DFT results

* MoSi4W [C2/m, No. 12], (100)-oriented surface, 11.7 Å film: GGA-PBE D(E) averaged from about 0.2 eV below to about 0.2 eV above E_F 0.401 states/eV per atom
* TaNbN2 [P-6m2]: GGA-PBE D(E) averaged from about 0.2 eV below to about 0.2 eV above E_F 0.194 states/eV per atom, avg. Fermi velocity v_F 4.294 10⁵ m/s, G_VRH 205.1 GPa, polycrystalline Young's modulus (Hill) 509.0 GPa, elastic stiffness coefficient c11 608.1 GPa, elastic stiffness coefficient c12 214.4 GPa
* iron monoaluminide (FeAl), film, in (110) orientation,, about 8 Å thick, with Sn for the outermost Al: GGA-PBEsol D(E) averaged from about 0.2 eV below to about 0.2 eV above E_F 0.963 states/eV per atom, spin polarization near E_F -49.47 %, maximum local spin moment 2.333 μB
* Al4TiW [Amm2, No. 38], (010)-oriented surface, 9.6 Å film: r²SCAN+SOC D(E) averaged from about 0.2 eV below to about 0.2 eV above E_F 0.595 states/eV per atom